DFT results

formula  symmetry  system  functional  remark  ⁸⁹Y Fermi contact coupling a$_{iso}$ [MHz]  ⁸⁹Y dipolar hyperfine coupling constant T (A∥ = A$_{iso}$ + 2T) [MHz]
cubic Y$_2$O$_3$  No. 206  substitutional silicon on the yttrium site, charge 0, spin 1/2, on the Y site with 6 O at a mean 2.28 Å, about C1 symmetry, nucleus: Y with 6 O at 2.22 to 2.75 Å, 3.9 Å from the atom with the most spin  r2SCAN on HSE06 geometries  hardly checked against measurements for such a metal; this charge is never the stable one; the orbital term is left out, and may be large; the isotropic part lacks core polarization  -67.2  -5.51